Simulation summary

We ran DFT-r2SCAN on ruthenium (space group Fm-3m, #225) (under uniaxial tension along [110], all other stress components relaxed) and found that its d(Ru–Ru) (most elongated Ru–Ru bond, tensile strain ε = 0%) is 2.676 Å, its d(Ru–Ru) (most elongated Ru–Ru bond, tensile strain ε = 1%) is 2.703 Å and its d(Ru–Ru) (most elongated Ru–Ru bond, tensile strain ε = 2.5%) is 2.743 Å.
When ruthenium aluminide (space group Pm-3m, #221) (under uniaxial tension along [210], all other stress components relaxed) is calculated with DFT-r2SCAN, the d(Ru–Ru) (most elongated Ru–Ru bond, tensile strain ε = 0%) is 2.981 Å, the d(Ru–Ru) (most elongated Ru–Ru bond, tensile strain ε = 1%) is 3.006 Å, the d(Ru–Ru) (most elongated Ru–Ru bond, tensile strain ε = 2.5%) is 3.045 Å, the d(Ru–Ru) (most elongated Ru–Ru bond, tensile strain ε = 5%) is 3.111 Å, the d(Ru–Ru) (most elongated Ru–Ru bond, tensile strain ε = 7.5%) is 3.177 Å and the d(Ru–Ru) (most elongated Ru–Ru bond, tensile strain ε = 10%) is 3.244 Å.